First-principles data

Calculations on free holes in orthorhombic CsLi₂Cl₃ (Pbcn, No. 60) with HSE06 + spin-orbit coupling yield a Seebeck coefficient at 300 K and a carrier concentration of 1e+18 cm⁻³ of 674 μV/K, a Seebeck coefficient at 300 K and a carrier concentration of 1e+19 cm⁻³ of 476 μV/K, a Seebeck coefficient at 300 K and a carrier concentration of 1e+20 cm⁻³ of 280 μV/K and a Seebeck coefficient at 300 K and a carrier concentration of 1e+21 cm⁻³ of 109 μV/K.
With r²SCAN, we obtain for monoclinic BaMg₃GeN₄ (Cm, No. 8) (evaluated at temperature T = 600 K) an upper cut-off frequency enclosing 50% of the integrated spectral thermal conductivity κ(ω) for 100 nm grains of 100 cm-1 and an upper cut-off frequency enclosing 90% of the integrated spectral thermal conductivity κ(ω) for 100 nm grains of 366 cm-1.
Calculations on hexagonal ordered Ga₀.₅Al₀.₅Te (P6̄m2, No. 187) with r2SCAN+rVV10 and r2SCAN yield a peak electromechanical coupling k² of the shear thickness mode of 0.4 %, a largest thin-film piezoelectric coefficient e31,f of 0.13 C/m² and a largest energy harvesting figure of merit e31,f²/ε of 0.19 GPa.
With r²SCAN, we obtain for Ho(TeO3)Cl (Pnma) (at 600 K) a cubic anharmonic force as a percentage of the harmonic force at classical thermal displacements of 23, a percentage share of four-phonon interactions in the scattering of heat-conducting phonons of 34 and a percentage contribution of tunneling to thermal conductivity of 34.
Calculations on negative charge carriers (e⁻) in monoclinic Cu₂ZnSnTeSe₃ (Cm, No. 8) with r2SCAN + spin-orbit coupling (remark: The undoped crystal's own electrons and holes change the coefficient by 10 μV/K or more up to 10¹⁹ per cm³ at 300 K, up to 10¹⁹ at 600 K and up to 10²⁰ at 900 K, and the second set's often at heavier doping and lower temperature too. Those values hang on the overlap, and on giving electrons and holes the same relaxation time. r2SCAN can close a real gap. HSE06 gives these bands a gap of 0.48 eV) yield a highest power factor normalised by the relaxation time at 300 K with a Seebeck coefficient of magnitude no less than 100 microvolts per K of 2.5 ×10¹⁰ W/(m K² s), a highest power factor normalised by the relaxation time at 600 K with a Seebeck coefficient of magnitude no less than 100 microvolts per K of 10 ×10¹⁰ W/(m K² s) and a highest power factor normalised by the relaxation time at 900 K with a Seebeck coefficient of magnitude no less than 100 microvolts per K of 20 ×10¹⁰ W/(m K² s).
With r²SCAN, we obtain for normal spinel lithium tetrachlorozincate a formation energy per atom of -1.78 eV/atom.
Calculations on the O 1s level in monoclinic calcium orthovanadate (C2/m, No. 12) with HSE06 yield a binding energy with respect to the top of the valence band of 526.37 eV.
Calculations on electrons in MgAl4O7 (C2/c) with r2SCAN + spin-orbit coupling yield a Seebeck coefficient at 600 K and a carrier concentration of 1e+18 cm⁻³ of -469 μV/K, a Seebeck coefficient at 600 K and a carrier concentration of 1e+19 cm⁻³ of -274 μV/K and a Seebeck coefficient at 600 K and a carrier concentration of 1e+20 cm⁻³ of -107 μV/K.
Calculations on monoclinic RbTlSiS₃ (C2/m, No. 12) with r2SCAN+rVV10 yield an rms vibrational amplitude of rubidium along a single axis at T = 0 K of 0.057 Å, an rms vibrational amplitude of thallium along a single axis at T = 0 K of 0.047 Å, an rms vibrational amplitude of silicon along a single axis at T = 0 K of 0.052 Å and an rms vibrational amplitude of sulfur along a single axis at T = 0 K of 0.063 Å.
With r²SCAN, we obtain for monoclinic magnesium thiogallate (C2/c, No. 15) a largest ωLO among the polar modes of 444 cm-1.
With r2SCAN+rVV10 and r2SCAN, we obtain for tetragonal Ag₂CdSiTe₄ (I4̄2m, No. 121) an average LO phonon energy of 19 meV.
With r2SCAN+rVV10, we obtain for monoclinic AsS₂ (C2, No. 5) (evaluated at temperature T = 300 K) a lattice thermal conductivity κL in the a direction of 2.2 W/(m·K), a κ_lat (b axis) of 1.4 W/(m·K) and a lattice part of the thermal conductivity along c of 0.92 W/(m·K).
With r²SCAN, we obtain for orthorhombic Ho₂SiO₄S (Pbcm, No. 57) (evaluated at temperature T = 600 K) a median mean free path Λ of thermal energy carriers of 8.2 nm, a median group speed of heat-conducting phonon modes of 2.4 km s⁻¹ and a median relaxation time τ of the heat carriers of 3.9 ps.
Calculations on W3Mo (Immm) with r²SCAN yield an energy below which phonons contribute half of the electrical resistivity at 77 K of 19 meV.
With r2SCAN+rVV10 and r2SCAN, we obtain for vacancy-ordered double perovskite rubidium hexachloropalladate a ν of the strongest IR band of 341 cm-1, an intensity of the strongest IR band of 365 km/mol, an IR intensity summed over all modes of 530 km/mol and a largest ωLO among the polar modes of 352 cm-1.
With r²SCAN, we obtain for orthorhombic BaPd₂In₃ (Cmcm, No. 63) a ΔSC of 0.11 meV, a London penetration depth λL of 68 nm, a coherence length of 580 nm, a phonon-enhanced Sommerfeld coefficient of 12 mJ/(K² mol of formula units), a spin-summed Fermi-level DOS of 0.54 per eV per atom and an intraband plasma frequency Ωp of 3.6 eV.